{"compound": "α-GeSe", "system": "vanadium-on-germanium substitution", "method": "DD-RSH-CAM", "remark": "this method missed its lab check", "sole stable charge state [e]": 0.00}
{"compound": "GaF3(01-12) with a single extra GaF3 formula unit", "system": "reaction Ga* + 3 F* + 3 Zn(C2H5)2(g) → Ga(C2H5)3(g) + 3 ZnF(C2H5)(g) at the added Ga atom (originally bonded to 6 F), 2.01 nm² cell", "method": "HSE06-D3(BJ)//r²SCAN+rVV10", "remark": "r2SCAN+rVV10 missed its lab check on which materials etch", "total reaction energy per atom removed [eV]": 1.72}
{"compound": "a Si dangling bond (backed by two Si and one Ge) near the interface of SiO2 on Si0.5Ge0.5(001) strained to Si", "system": "0.8 Å into the Si0.5Ge0.5 from interface 2, total charge 0, reaction: Si• + HCl → Si-Cl + H", "method": "r2SCAN", "remark": "one path at one site in one model; a route with other bond changes is lower; the released atom ends up bonded, not free; more than one step, with one saddle converged; not checked against measurements", "transition-state energy relative to the isolated neutral dangling bond and gas-phase HCl [eV]": 1.58}
{"compound": "decomposition of CH3OH* to CH3O* + H* over Ru(0001) in the presence of coadsorbed cyclopentadienyl (Cp) at 1.9 nm⁻²", "system": "1.59 nm² cell", "method": "harmonic transition-state theory on RPBE//rev-vdW-DF2", "remark": "the reactant is unbound in this method, so this means little", "log10(k1/s⁻¹), forward step, T = 200 °C": 9.2, "log10(k1/s⁻¹), forward step, T = 300 °C": 9.8, "log10(k1/s⁻¹), forward step, T = 400 °C": 10.2}